First-principles data

InGaZnO₄ (amorphous, quench rate = 3 K/ps), Ga atom (bonded to 4 O; 3.63 Å from the defect) at interstitial H (charge +1; as a hydroxyl; nearest metals Ga at 2.5 Å, Ga at 2.5 Å, In at 2.7 Å, In at 2.7 Å and In at 3.0 Å)
functional: LAK on r2SCAN geometries
remark: such values missed their lab check; a learned potential made the glass
⁷¹Ga NMR quadrupolar coupling parameter C_Q: 15.3 MHz